Simulation summary

With WC, we obtain for Pt6FeMn (P4/mmm, #123) (ε_biax = +3% in the (001) plane) a net magnetic moment μ of 1.1 μB/atom.
With MS2, we obtain for Cu3Co (Cmmm, #65) a net magnetic moment μ of 0.5 μB/atom.